Calculated properties

Within HSE06, Sn substituting for In (site 1 of 2) in In2AlAs3 (space group P63mc) (1 in 16) (remark: doubtful: it includes the strain energy of another functional's geometry) is found to have a substitution energy of 1.32 eV. The point defect Cu_Ir (next to 1 Cr and 11 Ir) in tetragonal Cr-Ir compound CrIr8 (space group I4/mmm) (1 in 24) was studied in vdW-DF2 (remark: doubtful: it includes the strain energy of another functional's geometry), where its substitution energy equals 0.49 eV. The point defect Ta_W (next to 4 Mo and 4 W) in cubic Nb-W-Mo compound NbW2Mo (space group F-43m) (1 in 16) was studied in PET-OMat-S (machine-learned potential), where its substitution energy equals -0.15 eV. Within PBEsol, the point defect C_N (site 2 of 8) in monoclinic Zn3In2Ge3N8 (space group Pm) (1 in 16) is found to have a substitution energy of 2.15 eV.